Computed values

With hybrid DFT (HSE06), we obtain for a N–Na defect pair (N<sub>O</sub>–Na<sub>i</sub>) in α-quartz silica (P3<sub>2</sub>21) (charge +1, spin 1/2, about C1 symmetry, nucleus: Na with 5 O at 2.16 to 2.53 Å and 1 N at 2.43 Å, part of the defect, 2.43 Å from the atom with the most spin) an e²qQ/h for ²³Na of -4.98 MHz, a η<sub>Q</sub> of 0.65, an atomic spin population (Voronoi partitioning) of -0.001 electrons and a s contribution to the site's PAW-sphere spin magnetisation of -0.001 electrons.
Calculations on a Li–Na defect pair (Li<sub>Zn</sub>–Na<sub>Zn</sub>) in wurtzite zinc oxide (charge -1, spin 1/2, about C1 symmetry, nucleus: Na with 4 O at 2.15 to 2.28 Å, part of the defect, 2.28 Å from the atom with the most spin) with PBEsol on HSE06 geometries yield an e²qQ/h for ²³Na of 2.00 MHz and an atomic spin population (Voronoi partitioning) of 0.006 electrons.